The (11-20) facet of silver aluminum oxide in P6_3/mmc, No. 194 (5.8-Å-thick slab) was studied in PBEsol, where its VBM depth below vacuum equals 5.4 eV.
The (010) facet of ordered Ga0.75Al0.25P0.75As0.25 in Cm, No. 8 (9.8-Å-thick slab) was studied in PBEsol, where its VBM depth below vacuum equals 5.3 eV.
A (11-20) surface slab of ordered Cd0.5Hg0.5Te (thickness ≈ 7 Å, indexed as {110} in the underlying cubic cell, Se substituted for the outermost Te) was studied in PBE, where its VBM depth below vacuum equals 5.5 eV.
Within LDA, the (100) facet of ordered Ga0.5Al0.5N in Pmn2_1, No. 31 (9.5-Å-thick slab) is found to have a VBM depth below vacuum of 6.2 eV.
A sheet of InTeI in P21/c (1 layer) was studied in r2SCAN+D4, where its VBM depth below vacuum equals 6.4 eV.
A (010) surface slab of CdAs (thickness of about 8 Å, with substitution of the outermost As by Bi) was studied in HSE06, where its VBM depth below vacuum equals 4.3 eV.
The (11-20) facet of BeZnO2 in P3m1, No. 156 (8.9-Å-thick slab) was studied in LDA, where its VBM depth below vacuum equals 6.3 eV.
Within PBE, the (100) surface of Ga4AlSb5 in Imm2 (8.8 Å film) is found to have a VBM depth below vacuum of 4.6 eV.
The (11-20) facet of CuPt-ordered InAs0.5Sb0.5 (8.9-Å-thick slab) was studied in RPBE, where its VBM depth below vacuum equals 4.6 eV.
Within HSE06@PBE, the (010) facet of Ga2AlAs3 in Cm, No. 8 (12.1-Å-thick slab) is found to have a VBM depth below vacuum of 5.4 eV.
Within PBE+D3(BJ), a sheet of 14H-CdI2 in P3m1 (2 layers) is found to have a VBM depth below vacuum of 6.3 eV.
Within PBE, a sheet of Ge3S5Se (remark: doubtful) is found to have a VBM depth below vacuum of 6.4 eV.
Within HSE06@PBE, the (11-20) facet of ordered KCl0.5I0.5 in R-3m, No. 166 (11.4-Å-thick slab) is found to have a VBM depth below vacuum of 6.0 eV.
A (001) surface slab of ScLuO3 (≈12-Å-thick layer with the outermost O substituted by Se, indices in the ordered crystal's lattice basis) was studied in PW91, where its VBM depth below vacuum equals 4.8 eV.
The (11-20) surface of GaAlPSb in R3m (6.2 Å film) was studied in revPBE, where its VBM depth below vacuum equals 4.9 eV.
Within r2SCAN+D3(BJ), a 2D form of tin tetrafluoride in I4/mmm, No. 139 (layer count 3) is found to have a VBM depth below vacuum of 11.3 eV.